DFT (r2SCAN) run on triclinic C13H14N4O3S (P-1) finished: bandgap (r2SCAN, SOC not included) = 3.30 eV
DFT (r2SCAN) run on triclinic (NO)(IF5)(NO3) (P-1) finished: bandgap (r2SCAN, SOC not included) = 1.99 eV
DFT (r2SCAN) run on triclinic K2B4O7 (P-1) finished: bandgap (r2SCAN, SOC not included) = 5.51 eV
DFT (r2SCAN) run on rhombohedral BaSnO3 (R-3) finished: bandgap (r2SCAN, SOC not included) = 3.48 eV [lab value: BaSnO3 (perovskite, Pm-3m): band gap 3.1 eV]
DFT (r2SCAN) run on NaSr2MnH6 (Fm-3m) finished: bandgap (r2SCAN, SOC not included) = 1.46 eV
DFT (r2SCAN) run on monoclinic CeS2Cl2 (C2/m) finished: bandgap (r2SCAN, SOC not included) = 0.63 eV
DFT (r2SCAN) run on monoclinic CaH4I2O10·4H2O (C2/c) finished: bandgap (r2SCAN, SOC not included) = 3.14 eV
DFT (r2SCAN) run on triclinic Rb3H3As2O8 (P1) finished: bandgap (r2SCAN, SOC not included) = 4.62 eV
DFT (r2SCAN) run on monoclinic Cs2TlInI4 (P2/m) finished: bandgap (r2SCAN, SOC not included) = 2.79 eV
DFT (r2SCAN) run on trigonal RbK2LuV2O8 (P-3m1) finished: bandgap (r2SCAN, SOC not included) = 3.80 eV
DFT (r2SCAN) run on BaCaTiO4 (P21/m) finished: bandgap (r2SCAN, SOC not included) = 4.75 eV
DFT (r2SCAN) run on beta-Ba3Ge4 finished: bandgap (r2SCAN, SOC not included) = 0.14 eV
DFT (r2SCAN) run on orthorhombic KNaPtP2 (Cmcm) finished: bandgap (r2SCAN, SOC not included) = 0.43 eV
DFT (r2SCAN) run on trigonal Rb3CaSn2Cl9 (P-3m1) finished: bandgap (r2SCAN, SOC not included) = 2.66 eV
DFT (r2SCAN) run on tetragonal ordered BaZr0.5Ti0.5N2 (P4mm) finished: bandgap (r2SCAN, SOC not included) = 1.19 eV
DFT (r2SCAN) run on tetragonal ordered TlI0.8Cl0.2 (I4) finished: bandgap (r2SCAN, SOC not included) = 2.39 eV
DFT (r2SCAN) run on triclinic C16H36Ag2N8O8 (P-1) finished: bandgap (r2SCAN, SOC not included) = 3.83 eV
DFT (r2SCAN) run on triclinic C7H7Cl2NO2S (P-1) finished: bandgap (r2SCAN, SOC not included) = 3.79 eV
DFT (r2SCAN) run on TlI-type AgCl (Cmcm) finished: bandgap (r2SCAN, SOC not included) = 1.01 eV [lab value: AgCl (Fm-3m): band gap 3.2 eV (indirect)]
DFT (r2SCAN) run on monoclinic C20H16N2 (P2_1) finished: bandgap (r2SCAN, SOC not included) = 2.49 eV
DFT (r2SCAN) run on tetragonal BaAgSb (I4_1md) finished: bandgap (r2SCAN, SOC not included) = 0.40 eV
DFT (r2SCAN) run on monoclinic C7H13N3O3 (P2_1) finished: bandgap (r2SCAN, SOC not included) = 4.38 eV
DFT (r2SCAN) run on trigonal PbHgCdF6 (P-31c) finished: bandgap (r2SCAN, SOC not included) = 2.87 eV
DFT (r2SCAN) run on monoclinic RbLu(SeO4)2 (C2/m) finished: bandgap (r2SCAN, SOC not included) = 4.74 eV
DFT (r2SCAN) run on monoclinic ordered Cs0.5Rb0.25K0.25F (P2/m) finished: bandgap (r2SCAN, SOC not included) = 6.30 eV
DFT (r2SCAN) run on monoclinic C8H16CuIN4S2 (C2/c) finished: bandgap (r2SCAN, SOC not included) = 3.28 eV
DFT (r2SCAN) run on SiC (P3m1) finished: bandgap (r2SCAN, SOC not included) = 2.11 eV [lab value: SiC (2H, P63mc): band gap 3.3 eV (298 K, indirect, approximate)]
DFT (r2SCAN) run on trigonal RaMgBiH (P3m1) finished: bandgap (r2SCAN, SOC not included) = 1.91 eV
DFT (r2SCAN) run on RbTlGeI4 (I4mm) finished: bandgap (r2SCAN, SOC not included) = 0.89 eV
DFT (r2SCAN) run on monoclinic LaYS3 (P2_1/m) finished: bandgap (r2SCAN, SOC not included) = 1.23 eV
DFT (r2SCAN) run on orthorhombic ThBrF3 (Pnma) finished: bandgap (r2SCAN, SOC not included) = 3.92 eV
DFT (r2SCAN) run on monoclinic C8H5F2N3S (P2_1/c) finished: bandgap (r2SCAN, SOC not included) = 2.85 eV